First-principles data

r2SCAN gives a Zn atom (bonded to 5 O; 3.21 Å from the defect) at an O vacancy holding two H (charge 0; as two H on metals; the missing O was bonded to 2 In and 1 Zn; nearest metals In at 2.0 Å, Zn at 2.1 Å, In at 2.1 Å, Zn at 3.6 Å and Zn at 3.6 Å) in amorphous InGaZnO4 of low density (5.53 g/cm³) (remark: not checked against measurements; a learned potential made the glass; with the core hole its sign may differ) an initial-state Zn 1s binding-energy shift (relative to its element's mean in the defect-free film) of 0.21 eV and an initial-state Zn 1s binding-energy shift (relative to the same atom without the defect) of 0.21 eV.

r2SCAN gives a Zn atom (bonded to 4 O; 3.69 Å from the defect) at an O vacancy (charge 0; the missing O was bonded to 1 In, 1 Ga and 1 Zn; nearest metals Ga at 1.5 Å, Zn at 1.6 Å, In at 2.2 Å, Zn at 3.3 Å and Zn at 3.4 Å) in amorphous In-Ga-Zn oxide (In:Ga:Zn = 2:1:2) (remark: not checked against measurements; a learned potential made the glass; with the core hole its sign may differ) an initial-state Zn 1s binding-energy shift (relative to its element's mean in the defect-free film) of 0.31 eV and an initial-state Zn 1s binding-energy shift (relative to the same atom without the defect) of -0.02 eV.

r2SCAN predicts that a Zn atom (bonded to 4 O; 3.48 Å from the defect) at interstitial H (charge -1; as H on metal; nearest metals Ga at 1.7 Å, In at 1.9 Å, Zn at 2.7 Å, In at 3.1 Å and Zn at 3.2 Å) in In-Ga-Zn oxide (amorphous, 1:1:2 metal atomic ratio) (remark: not checked against measurements; a learned potential made the glass; usually not the lowest form at this charge; without the cell's charged background, about 0.2 eV higher per unit of positive charge; with the core hole its sign may differ) has an initial-state Zn 1s binding-energy shift (relative to its element's mean in the defect-free film) of 0.58 eV and an initial-state Zn 1s binding-energy shift (relative to the same atom without the defect) of -0.04 eV.

r2SCAN predicts that a Zn atom (bonded to 4 O; 2.63 Å from the defect) at interstitial H (charge +1; as a hydroxyl; nearest metals Zn at 2.5 Å, Zn at 2.6 Å, In at 2.7 Å, In at 3.0 Å and Zn at 3.3 Å) in In-Ga-Zn oxide (amorphous, 5:1:6 metal atomic ratio) (remark: not checked against measurements; a learned potential made the glass; without the cell's charged background, about 0.2 eV higher per unit of positive charge; with the core hole its sign may differ) has an initial-state Zn 1s binding-energy shift (relative to its element's mean in the defect-free film) of 0.48 eV and an initial-state Zn 1s binding-energy shift (relative to the same atom without the defect) of 0.15 eV.

r2SCAN predicts that a Zn atom (bonded to 4 O; 3.31 Å from the defect) at an O vacancy (charge 0; the missing O was bonded to 2 In and 2 Zn; nearest metals In at 1.4 Å, Zn at 2.1 Å, In at 2.7 Å, Zn at 3.2 Å and Zn at 3.3 Å) in amorphous In-Zn oxide (In:Zn = 1:3) (remark: not checked against measurements; a learned potential made the glass; includes a lasting rearrangement of the glass; with the core hole its sign may differ) has an initial-state Zn 1s binding-energy shift (relative to its element's mean in the defect-free film) of 0.16 eV and an initial-state Zn 1s binding-energy shift (relative to the same atom without the defect) of 0.01 eV.

r2SCAN gives a Zn atom (bonded to 4 O; 2.65 Å from the defect) at interstitial H (charge -1; as a hydroxyl; nearest metals Zn at 2.7 Å, Ga at 2.7 Å, Zn at 2.7 Å, In at 2.8 Å and In at 3.0 Å) in amorphous In-Ga-Zn oxide (In:Ga:Zn = 4:2:3) (remark: not checked against measurements; a learned potential made the glass; metals trap two of the electrons, and in HSE06 such forms are almost never as stable as charge +1; includes a lasting rearrangement of the glass; without the cell's charged background, about 0.2 eV higher per unit of positive charge; with the core hole its sign may differ) an initial-state Zn 1s binding-energy shift (relative to its element's mean in the defect-free film) of 0.30 eV and an initial-state Zn 1s binding-energy shift (relative to the same atom without the defect) of 0.21 eV.

r2SCAN predicts that a Zn atom (bonded to 4 O; 3.97 Å from the defect) at an O vacancy (charge +2; the missing O was bonded to 4 In; nearest metals In at 2.1 Å, In at 2.3 Å, In at 2.3 Å, In at 2.6 Å and Zn at 3.0 Å) in indium zinc oxide (amorphous, 1 In per 1 Zn) (remark: not checked against measurements; a learned potential made the glass; without the cell's charged background, about 0.2 eV higher per unit of positive charge; with the core hole its sign may differ) has an initial-state Zn 1s binding-energy shift (relative to its element's mean in the defect-free film) of -0.29 eV and an initial-state Zn 1s binding-energy shift (relative to the same atom without the defect) of -0.26 eV.

r2SCAN gives a Zn atom (bonded to 2 O and 2 H; to 4 O without the defect; 1.64 Å from the defect) at an O vacancy holding two H (charge 0; as two H on metals; the missing O was bonded to 1 Ga and 3 Zn; nearest metals Zn at 1.6 Å, Ga at 1.9 Å, Zn at 1.9 Å, Zn at 3.0 Å and Zn at 3.2 Å) in gallium zinc oxide (amorphous, 1 Ga per 2 Zn) (remark: not checked against measurements; a learned potential made the glass; with the core hole its sign may differ) an initial-state Zn 1s binding-energy shift (relative to its element's mean in the defect-free film) of 0.54 eV and an initial-state Zn 1s binding-energy shift (relative to the same atom without the defect) of 0.31 eV.

r2SCAN gives a Zn atom (bonded to 4 O; 2.39 Å from the defect) at interstitial H (charge +1; as a hydroxyl; nearest metals Zn at 2.4 Å, In at 2.6 Å, Ga at 2.6 Å, In at 2.8 Å and In at 3.1 Å) in In-Ga-Zn oxide (amorphous, 5:1:3 metal atomic ratio) (remark: not checked against measurements; a learned potential made the glass; without the cell's charged background, about 0.2 eV higher per unit of positive charge; with the core hole its sign may differ) an initial-state Zn 1s binding-energy shift (relative to its element's mean in the defect-free film) of 0.35 eV and an initial-state Zn 1s binding-energy shift (relative to the same atom without the defect) of 0.04 eV.

r2SCAN gives a Zn atom (bonded to 5 O; 3.65 Å from the defect) at an O vacancy (charge 0; the missing O was bonded to 2 In and 2 Zn; nearest metals Zn at 1.7 Å, In at 1.8 Å, In at 2.1 Å, Zn at 2.9 Å and Zn at 3.5 Å) in indium zinc oxide (amorphous, 1 In per 2 Zn) (remark: not checked against measurements; a learned potential made the glass; it may ionize in a larger cell; with the core hole its sign may differ) an initial-state Zn 1s binding-energy shift (relative to its element's mean in the defect-free film) of -0.03 eV and an initial-state Zn 1s binding-energy shift (relative to the same atom without the defect) of 0.01 eV.

r2SCAN predicts that a Zn atom (bonded to 4 O; 3.03 Å from the defect) (the lower in shift of 2 such) at an O vacancy holding two H (charge 0; as two H on metals; the missing O was bonded to 2 Ga and 1 Zn; nearest metals Ga at 1.7 Å, Zn at 1.9 Å, Ga at 2.9 Å, Zn at 3.4 Å and Zn at 3.6 Å) in gallium zinc oxide (amorphous, 1 Ga per 5 Zn) (remark: not checked against measurements; a learned potential made the glass; includes a lasting rearrangement of the glass; with the core hole its sign may differ) has an initial-state Zn 1s binding-energy shift (relative to its element's mean in the defect-free film) of -0.70 eV and an initial-state Zn 1s binding-energy shift (relative to the same atom without the defect) of -0.54 eV.

r2SCAN gives a Zn atom (bonded to 4 O; 3.96 Å from the defect) at an O vacancy holding one H (charge -1; as H on metal; the missing O was bonded to 4 In; nearest metals In at 1.9 Å, In at 2.4 Å, In at 2.7 Å, In at 2.9 Å and In at 3.5 Å) in amorphous In-Ga-Zn oxide (In:Ga:Zn = 2:1:1) (remark: not checked against measurements; a learned potential made the glass; it may ionize in a larger cell; metals trap two of the electrons, and in HSE06 such forms are almost never as stable as charge +1; without the cell's charged background, about 0.2 eV higher per unit of positive charge; with the core hole its sign may differ) an initial-state Zn 1s binding-energy shift (relative to its element's mean in the defect-free film) of -0.23 eV and an initial-state Zn 1s binding-energy shift (relative to the same atom without the defect) of 0.26 eV.